1. trigonal ordered YIn0.5Al0.5N2 (P3m1): DFT-PBEsol average volume per atom 15.4 Å3/atom